Calculated properties

With r2SCAN+rVV10, we obtain for C11H15ClN4O (P-1, #2) a n(N 2p) per atom summed over filled states of 3.9, a mean energy of the filled nitrogen 2p states measured from the valence band edge of -4.54 eV, a n(Cl 3p) per atom summed over filled states of 5.1 and a mean energy of the filled chlorine 3p states measured from the valence band edge of -3.38 eV.
With r²SCAN, we obtain for Ba2Pt3AuGe4 (P-4m2, #115) a n(Ge 4s) per atom summed over filled states of 1.6, a mean energy of the filled germanium 4s states measured from the Fermi level of -8.59 eV, a n(Ge 4p) per atom summed over filled states of 3.0 and a mean energy of the filled germanium 4p states measured from the Fermi level of -3.27 eV.
With r²SCAN, we obtain for La2Pd3Ge4Si (P-4m2, #115) a n(Ge 4s) per atom summed over filled states of 1.4, a mean energy of the filled germanium 4s states measured from the Fermi level of -8.81 eV, a n(Ge 4p) per atom summed over filled states of 2.7, a mean energy of the filled germanium 4p states measured from the Fermi level of -3.38 eV, a n(Si 3p) per atom summed over filled states of 2.6 and a mean energy of the filled silicon 3p states measured from the Fermi level of -4.23 eV.
With r²SCAN, we obtain for LaAuInGa2 (Imm2) a n(Ga 4p) per atom summed over filled states of 2.2 and a mean energy of the filled gallium 4p states measured from the Fermi level of -3.18 eV.
With r²SCAN, we obtain for Ca4Pd3Ag (P4/mmm, #123) a n(Pd 4d) per atom summed over filled states of 9.7, a mean energy of the filled palladium 4d states measured from the Fermi level of -2.71 eV, a n(Ag 4d) per atom summed over filled states of 9.9 and a mean energy of the filled silver 4d states measured from the Fermi level of -5.21 eV.
Calculations on Ge2Nb2O7 (P21, #4) with r²SCAN yield a n(Ge 4s) per atom summed over filled states of 1.6, a mean energy of the filled germanium 4s states measured from the valence band edge of -4.40 eV, a n(Ge 4p) per atom summed over filled states of 1.1, a mean energy of the filled germanium 4p states measured from the valence band edge of -3.34 eV, a n(Nb 4d) per atom summed over filled states of 2.5 and a mean energy of the filled niobium 4d states measured from the valence band edge of -4.83 eV.
Calculations on Li3AgTh2Te6 (C2/m, #12) with r2SCAN+rVV10 yield a n(Ag 4d) per atom summed over filled states of 9.9, a mean energy of the filled silver 4d states measured from the valence band edge of -3.44 eV, a n(Th 6d) per atom summed over filled states of 2.4, a n(Th 5f) per atom summed over filled states of 0.6, a mean energy of the filled thorium 5f states measured from the valence band edge of -1.30 eV and a n(Te 5s) per atom summed over filled states of 1.7.
Calculations on Ca2Pd5Bi3 (Cmc21, #36) with r²SCAN yield a n(Pd 4d) per atom summed over filled states of 9.5, a mean energy of the filled palladium 4d states measured from the Fermi level of -2.75 eV, a n(Bi 6s) per atom summed over filled states of 1.8, a mean energy of the filled bismuth 6s states measured from the Fermi level of -11.23 eV, a n(Bi 6p) per atom summed over filled states of 3.6 and a mean energy of the filled bismuth 6p states measured from the Fermi level of -3.07 eV.